{"compound": "HoCuPF", "space_group": "P4/nmm", "method": "DFT-r2SCAN", "remark": "4f moments left out", "total magnetic moment per atom [μB/atom]": 0.0}
{"compound": "CuBC4N4", "space_group": "P-43m", "method": "r2SCAN+rVV10", "calculated energy band gap [eV]": 3.5}
{"compound": "intermetallic Y2Os3Be", "space_group": "P6_3/mmc", "method": "r2SCAN, from the optical spectrum", "Drude plasma frequency [eV]": 3.56}
{"compound": "cesium lithium gold iodide (Cs3LiAuI5)", "space_group": "Cm", "method": "a learned potential, on a structure that the potential relaxed and DFT didn't", "equilibrium volume V0 from ML force field relaxation only (no DFT relaxation) [Å³/atom]": 40.16, "ΔEf with both energy and relaxation from an ML potential instead of DFT [eV atom⁻¹]": -1.317, "machine-learned force field energy above the hull of competing phases (MLFF-optimised geometry, not optimised by DFT) [meV per atom]": 58}
{"compound": "MgAl2S4", "space_group": "P-3m1", "system": "temperature: 300", "method": "Boltzmann equation in PET-MAD, on a structure that the potential relaxed and DFT didn't", "mean lattice thermal conductivity κL at 300 K (BTE, machine learning potential) [W m-1 K-1]": 16.79, "isotopically pure mean κL at 300 K (MLIP, BTE) [W m-1 K-1]": 17.00, "average phonon broadening relative to mode frequency at 300 K from the BTE with a machine-learning force field [%]": 1.0, "off-diagonal fraction κOD/κL at 300 K (phonon Boltzmann transport, MLFF) [%]": 1, "MLIP-BTE ratio of four-phonon to total scattering for heat-conducting modes at T = 300 K [%]": 5, "phonon mean free path at 50% cumulative lattice thermal conductivity at 300 K (BTE, machine-learning potential) [nm]": 55.3}
{"compound": "intermetallic ThBi2", "space_group": "P4/nmm", "method": "r2SCAN+rVV10", "width of the energy window where the principal components of Re ε differ in sign [eV]": 0.00, "C* (CIE L*C*h)": 4, "lightness L*": 75, "CIE a*": -3, "yellowness (b*)": -3, "minimum plasma energy over polarizations [eV]": 2.98}
{"compound": "KTa(BO3)2", "space_group": "R-3", "method": "DD-r2SCANH with spin-orbit coupling", "calculated energy band gap [eV]": 6.9}
{"compound": "radium gallium rhenium nitride (RaGaReN4)", "space_group": "I-4", "method": "DFT-r2SCAN", "calculated density [g/cm³]": 6.50, "cohesive energy Ec [eV atom⁻¹]": 4.96}
{"compound": "barium iridium phosphide (BaIrP)", "space_group": "P2_13", "method": "isotropic Eliashberg theory in PBEsol", "isotropic Eliashberg Tc [K]": 0.0}
{"compound": "Ca3N2", "space_group": "R-3c", "method": "DFT-r2SCAN", "bulk elastic modulus [GPa]": 77}
{"compound": "LiCaCu2As2", "space_group": "P-3m1", "method": "linear response in PBEsol", "λ": 0.30}
{"compound": "barium hafnium nitride (BaHfN2)", "space_group": "P4/nmm", "method": "DFT-PBE", "V/N [Å³/atom]": 18}